Simulation summary

NaAlF4 [P21/c] was studied in r²SCAN, where its shortest Al–F bond length equals 1.75 Å and its shortest Na–F bond length equals 2.21 Å.
Within r²SCAN, CuInGa [F-43m] is found to have a shortest Cu–Ga bond length of 2.62 Å and a shortest Cu–In bond length of 2.62 Å.
Ag5Au [P-62m] was studied in r²SCAN, where its dNN(Ag–Ag) equals 2.89 Å and its shortest Ag–Au bond length equals 2.90 Å.
HfZr6Zn5 [Immm] was studied in r²SCAN, where its shortest Zr–Zn bond length equals 2.84 Å and its shortest Hf–Zr bond length equals 3.01 Å.
Within r²SCAN, Ti₃FeRh₄ [C2/m] is found to have a shortest Ti–Rh bond length of 2.55 Å and a shortest Fe–Rh bond length of 2.59 Å.
KNa₂AgO₂ [Pnnm] was studied in r²SCAN, where its shortest Ag–O bond length equals 2.02 Å, its shortest Na–O bond length equals 2.25 Å and its shortest K–O bond length equals 2.80 Å.
BaCaLa₂Ir [P4/mmm] was studied in r²SCAN, where its shortest La–Ir bond length equals 2.84 Å, its shortest Ca–Ir bond length equals 3.00 Å and its shortest Ba–Ca bond length equals 4.01 Å.
Within r2SCAN+rVV10, LiTl₂NpSe₄ [P2/m] is found to have a shortest Np–Se bond length of 2.65 Å, a shortest Li–Se bond length of 2.74 Å and a shortest Tl–Se bond length of 3.18 Å.
CrSbS₄ [C2/m] was studied in r2SCAN+rVV10, where its shortest Cr–S bond length equals 2.41 Å and its shortest Sb–S bond length equals 2.47 Å.
Within r²SCAN, RaTcF₆ [R3̄m] is found to have a shortest Tc–F bond length of 1.93 Å and a shortest Ra–F bond length of 3.02 Å.
CdTcF6 [R-3] was studied in r²SCAN, where its shortest Tc–F bond length equals 1.94 Å and its shortest Cd–F bond length equals 2.23 Å.
Within r2SCAN+U+rVV10, K₃Ag₂NiCl₉ [P3̄m1] is found to have a shortest Ni–Cl bond length of 2.38 Å, a shortest Ag–Cl bond length of 2.50 Å and a shortest K–Cl bond length of 3.46 Å.
Within r²SCAN, TaFe₅Pt₆ [Cmmm] is found to have a dNN(Fe–Fe) of 2.64 Å, a shortest Fe–Pt bond length of 2.68 Å and a shortest Ta–Pt bond length of 2.71 Å.
K4AuO4 [I4/m] was studied in r²SCAN, where its shortest Au–O bond length equals 1.98 Å and its shortest K–O bond length equals 2.55 Å.
Ti₂GeN [R3̄m] was studied in r²SCAN, where its shortest Ti–N bond length equals 2.08 Å and its shortest Ti–Ge bond length equals 2.75 Å.
PdCuSn [I4mm] was studied in r²SCAN, where its shortest Cu–Sn bond length equals 2.72 Å and its shortest Pd–Sn bond length equals 2.73 Å.
AlHf₄N₂S [P6̄m2] was studied in r²SCAN, where its shortest Hf–N bond length equals 2.24 Å, its shortest Hf–S bond length equals 2.61 Å and its shortest Al–Hf bond length equals 2.94 Å.
Within r2SCAN+rVV10, CsPt2S3 [R-3m] is found to have a shortest Pt–S bond length of 2.34 Å and a shortest Cs–Pt bond length of 3.56 Å.
FeBr₃ [P1] was studied in r2SCAN+U+rVV10, where its shortest Fe–Br bond length equals 2.28 Å.
ScNbIr₂Bi₂ [Pmn2₁] was studied in r²SCAN, where its shortest Nb–Ir bond length equals 2.56 Å, its shortest Ir–Bi bond length equals 2.72 Å and its shortest Sc–Ir bond length equals 2.79 Å.
Within r2SCAN+rVV10, Tl₄La₃InS₈ [R3̄m] is found to have a shortest In–S bond length of 2.73 Å, a shortest La–S bond length of 2.86 Å and a shortest Tl–S bond length of 3.20 Å.
C₁₀H₂₂O₂Sn [P1̄] was studied in r2SCAN+rVV10, where its shortest H–C bond length equals 1.09 Å, its shortest C–O bond length equals 1.42 Å, its dNN(C–C) equals 1.52 Å and its shortest Sn–O bond length equals 2.13 Å.
V2IrC [R3m] was studied in r²SCAN, where its shortest V–C bond length equals 1.99 Å and its shortest V–Ir bond length equals 2.66 Å.
La2Ni9Al [Cmmm] was studied in r²SCAN, where its dNN(Ni–Ni) equals 2.45 Å, its shortest Ni–Al bond length equals 2.47 Å and its shortest La–Ni bond length equals 2.83 Å.
Within r²SCAN, Cu₂O(AsO₄) [Pc] is found to have a shortest As–O bond length of 1.65 Å and a shortest Cu–O bond length of 1.83 Å.
ZrRhZn₂ [Pmmn] was studied in r²SCAN, where its shortest Rh–Zn bond length equals 2.63 Å and its shortest Zr–Rh bond length equals 2.72 Å.
Within r²SCAN, Li₂ZnGeF₆ [R3] is found to have a shortest Li–F bond length of 1.87 Å, a shortest Zn–F bond length of 2.05 Å and a shortest Ge–F bond length of 2.16 Å.
ordered Sn₀.₈Ge₀.₂Te [I4] was studied in r2SCAN+rVV10, where its shortest Ge–Te bond length equals 2.78 Å and its shortest Sn–Te bond length equals 3.02 Å.
Within r2SCAN+rVV10, CsInGeCl₆ [P312] is found to have a shortest In–Cl bond length of 2.53 Å, a shortest Ge–Cl bond length of 2.67 Å and a shortest Cs–Cl bond length of 3.43 Å.
Within r2SCAN+rVV10, BiSb9 [Cm] is found to have a dNN(Sb–Sb) of 2.91 Å and a shortest Bi–Sb bond length of 3.00 Å.
Within r²SCAN, LaZnIn₂ [Cmcm] is found to have a shortest Zn–In bond length of 2.67 Å, a dNN(In–In) of 2.78 Å and a shortest La–Zn bond length of 3.31 Å.
Ca₃MgS₄ [P4/mmm] was studied in r²SCAN, where its shortest Mg–S bond length equals 2.66 Å and its shortest Ca–S bond length equals 2.72 Å.